r2SCAN+rVV10, from the optical spectrum predicts that rhombohedral Pt3Te8 (R-3, no. 148) has a free-carrier plasma frequency ωp of 3.97 eV.